Computed values

When ordered Mg₀.₅Zn₀.₅Pt₃ in Fm3̄m (-1.6% biaxial strain in the (111) plane) is calculated with rVV10, the density of states within about 0.2 eV of the Fermi level is 0.939 states/eV per atom, the energy relative to the unstrained cell is 9.040 meV/atom and the mean in-plane stress, positive in tension is -6.027 GPa.
We ran rMS-RPBEl on Au₂In₂Bi in P3̄m1 (remark: doubtful: the k-mesh, or the interpolation on it, may be too coarse) and found that its density of states within about 0.2 eV of the Fermi level is 0.400 states/eV per atom.
When Al₄SiO₈ in C2/m is calculated with rigid-ion Morse (force field) (remark: without LO-TO splitting), the top optical phonon is 971 cm-1.
We ran PBEsol on Zr6VCrMn8 in I4/mmm (remark: doubtful) and found that its transverse speed of sound in a polycrystal is 2.659 km/s and its elastic Debye temperature is 365.1 K.
When Fe₅Pb in P3̄m1 (spins ferromagnetic) is calculated with r2SCAN, the net moment is 2.25 μB/atom.
When V₃Rh₃Co₂ in Immm (at 8 GPa) is calculated with PBEsol, the lattice constant a is 3.532 Å, the lattice constant b is 3.662 Å, the lattice constant c is 14.85 Å, the density is 10.02 g/cm³, the mean distance to the nearest neighbour is 2.472 Å and the shortest distance from Co to its first shell of neighbours is 2.409 Å.
When HfAgGe₂ in P4/nmm is calculated with PET-MAD-S 1.6 (machine-learned potential), the elastic constant C44 is 49.66 GPa, the Poisson's ratio (Hill average) is 0.294, the longitudinal speed of sound in a polycrystal is 4.335 km/s, the transverse speed of sound in a polycrystal is 2.343 km/s and the elastic Debye temperature is 299.3 K.
We ran HSEsol on CrMoB₄ in P6/mmm and found that its net moment is 0.38 μB/atom.
We ran r2SCAN on Ta₃Ir₄Co in P4/mmm (on the lattice of Ta3Ir4Al) and found that its density of states within about 0.2 eV of the Fermi level is 0.836 states/eV per atom, its spin polarisation near the Fermi level is -18.57 % and its largest spin moment on one atom is 2.255 μB.
We ran r2SCAN on Be₅Fe in F4̄3m (spins ferromagnetic) and found that its volume is 8.4 Å³/atom.
When AcAgSeO₆ in P312 is calculated with rMS-RPBEl, the energy of formation is -1.04 eV/atom.
We ran HSE06 on SrMg2Sb2O8 in P-3 (on the lattice of SrMg2P2O8) and found that its calculated band gap is 4.64 eV.
We ran HSE06+D3(BJ) on VMo₃S₇Se in P3m1 (on the lattice of TaMo3S7Se) and found that its net moment is 0.08 μB/atom.
We ran HSE06 on CoCu6 in C2/m and found that its calculated band gap is 0.00 eV.
We ran HSE06 on Cu₂CrSiSe₄ in Pmn2₁ (+2.4% biaxial strain in the (100) plane) and found that its net moment is 0.50 μB/atom.
We ran PET-MAD-S 1.6 (machine-learned potential) on Sr₂CuO₂I in R3̄m (-2.4% biaxial strain in the (0001) plane, other dimensions held) and found that its energy relative to the unstrained cell is 11.08 meV/atom and its mean in-plane stress, positive in tension is -3.258 GPa.
When ZnTl₃AsSe₄ in P1 is calculated with r2SCAN, the hole mass (harmonic mean over directions) is 0.293 m_e.
When Sc₃As₂Se in C2/m (C2/m order) is calculated with HSE06, the density of states within about 0.4 eV of the Fermi level is 0.265 states/eV per atom.
When HfScIr₂ in P4₂/mmc is calculated with PBEsol, the energy of formation is -0.93 eV/atom.
When CaCu₃Si₂ in P6/mmm is calculated with r2SCAN, the lattice constant a is 5.277 Å, the lattice constant c is 3.741 Å, the density is 5.281 g/cm³, the mean distance to the nearest neighbour is 2.518 Å and the shortest distance from Cu to another atom is 2.412 Å.
We ran PET-OMat-S+D3(BJ) (machine-learned potential) on Rb₃K₂LiAs₂ in R3̄m (on the lattice of Rb3K2LiSb2) and found that its bulk modulus is 8 GPa.
We ran PBEsol on KUF₆ in R3̄ and found that its lowest optical phonon at the zone centre (negative if imaginary) is 58.26 cm⁻¹.
We ran HSE06 on TaPd in P4/nmm (-1.5% biaxial strain in the (001) plane) and found that its calculated band gap is 0.00 eV.
We ran PBEsol on Co7Al in Fm-3m and found that its volume is 10.7 Å³/atom.